* F$_{6}$HSnTl (No. 1), neutral vacant F site (site 6 of 6), pure-element reservoirs, 36-atom supercell: DFT (r2SCAN) (remark: doubtful: it includes the strain energy of another functional's geometry) formation energy 4.32 eV
* In$_{4}$Ga$_{3}$As$_{7}$ (indium gallium arsenide) (No. 1), neutral vacant In site (site 3 of 4), pure-element reservoirs, 28-atom supercell: DFT (r2SCAN) formation energy 3.64 eV
* PtPd4Cu4 (I4/mmm), neutral Cu vacancy, 27-atom cell, from the pure elements: r2SCAN+SOC (remark: doubtful: it includes the strain energy of another functional's geometry) formation energy 1.45 eV
* Al$_{2}$As$_{5}$Ga$_{4}$P (No. 6), neutral vacant As site (site 5 of 5), pure-element reservoirs, 24-atom supercell: hybrid DFT (HSE06) (remark: doubtful: it includes the strain energy of another functional's geometry) formation energy 4.32 eV
* Br$_{2}$Cl$_{2}$MgRb$_{2}$ (No. 139), neutral vacant Mg site, pure-element reservoirs, 35-atom supercell: PET-OMat-S (machine-learned potential) formation energy 6.64 eV
* Y2AgCu4Ga3 (P-4m2), neutral Y vacancy, 30-atom cell, from the pure elements: DFT (LDA) (remark: doubtful: it includes the strain energy of another functional's geometry) formation energy 4.20 eV
* Cd$_{2}$Pb$_{6}$SeTe$_{7}$ (No. 6), neutral O interstitial, pure-element reservoirs, 32-atom supercell: DFT-PBEsol formation energy -0.69 eV
* Fr$_{2}$ZnSe$_{2}$ (francium zinc selenide) (No. 72), neutral vacant Se site, pure-element reservoirs, 30-atom supercell: hybrid DFT (HSE06) (remark: doubtful: it includes the strain energy of another functional's geometry) formation energy 3.64 eV
* MgRuAs (P4/nmm), neutral Ru vacancy, 24-atom cell, from the pure elements: hybrid DFT (HSE06) (remark: doubtful: it includes the strain energy of another functional's geometry) formation energy 0.96 eV
* Na$_{2}$PbMnBr$_{6}$ (sodium lead manganese bromide) (No. 146), neutral vacant Na site (site 1 of 2), pure-element reservoirs, 30-atom supercell: DFT-PBEsol formation energy 3.05 eV
* intermetallic Cs$_{2}$AuBi (No. 63), neutral Au on the Cs site, pure-element reservoirs, 32-atom supercell: r2SCAN+D3(BJ)-ATM formation energy 1.30 eV
* Au$_{3}$Bi$_{5}$Sb (gold bismuth antimonide) (No. 157), neutral vacant Bi site (12-fold site), pure-element reservoirs, 27-atom supercell: hybrid DFT (HSE06) (remark: doubtful: it includes the strain energy of another functional's geometry) formation energy 0.30 eV
* Al$_{2}$CoIr$_{2}$MnTi$_{2}$ (No. 115), neutral vacant Ti site, pure-element reservoirs, 32-atom supercell: DFT-PBEsol formation energy 4.10 eV
* Cs2MgFeC6N6 (Fm-3m), neutral N vacancy, 32-atom cell, from the pure elements: DFT (r2SCAN) (remark: doubtful: it includes the strain energy of another functional's geometry) formation energy 5.37 eV
* palladium sesquioxide (Pd$_{2}$O$_{3}$) (No. 65), neutral Pd interstitial, palladium-rich, 30 atoms/cell: SevenNet-0 (machine-learned potential) (remark: doubtful: the cells may differ in a second way, such as a distortion that only some of them made, so their differences needn't come from the stated change) formation energy 0.80 eV
* intermetallic Mg$_{2}$Sc$_{3}$Ag$_{3}$ (No. 2), neutral Mg on the Ag site (8-fold site), pure-element reservoirs, 32-atom supercell: DFT (r2SCAN) formation energy 0.48 eV